Computed values

Task: estimate the rev-vdW-DF2 result for W2Mo2SeTe7 (P3m1) (+1% uniaxial strain along [1-100]).
Answer: hole mass (harmonic mean over directions) 1.462 m_e, energy relative to the unstrained cell 0.929 meV/atom and uniaxial stress, positive in tension 1.241 GPa

Task: estimate the rVV10 result for C<sub>10</sub>Br<sub>8</sub>N<sub>2</sub> (P2<sub>1</sub>/c, monoclinic) (3 GPa).
Answer: hole mass (harmonic mean over directions) 2.117 m_e

Q: What does r²SCAN+D3(BJ) give for In<sub>2</sub>GaSe<sub>2</sub>S (P3m1, trigonal)?
A: The hole mass (harmonic mean over directions) is 0.294 m_e.

Task: estimate the HSE06 result for KLiZnTe<sub>2</sub> (I-4m2, tetragonal) (remark: doubtful).
Answer: hole mass (harmonic mean over directions) 0.586 m_e